Computed values

Calculations on SnHfS₄ (I4̄m2) with r2SCAN yield a cell volume per atom of 25.3 Å^3/atom.